Simulation summary

Formula, Space group, Case, Method, Result, experiment
hexagonal ScTiAl6, P-6m2, -, MS1, atomic volume 16.6 Å³ per atom, -
monoclinic ordered Hf0.5Zr0.5O2, Pc, -1% biaxial strain in the (001) plane, PET-OMat-S+D3(BJ) (machine-learned potential), E(ε) − E(0) 2.826 meV per atom; mean in-plane stress σ_∥ (positive = tensile) -4.057 GPa, -
HfPdIn, Cmcm, -, r2SCAN meta-GGA, electrical resistivity at 300 K 41.0 uOhm cm, -
ZrS2, R-3m, "+1% biaxial strain in the (0001) plane, other dimensions held", HSE06+D3(BJ), minimum optical phonon frequency ω_min at the Γ point (imaginary modes negative) 25.44 cm^-1, -
Ca2ZnY, P4mm, -, mBEEF, E_f -0.13 eV per atom, -
rock-salt ZnO, Fm-3m, -, rVV10, calculated band gap E_g 0.63 eV, ZnO (phase not stated): band gap = 3.37 eV (intrinsic ZnO)
cubic Zn2Sc6O, Fm-3m, on the lattice of Mg2Sc6O, r2SCAN meta-GGA, mean nearest-neighbour distance 2.453 Å; avg. NN distance at the Zn site (12 neighbors) 3.216 Å, -
cubic CsRbZnSe, F-43m, on the lattice of CsRbZnTe, HSE06 hybrid DFT, calculated E_g^dir 2.505 eV, -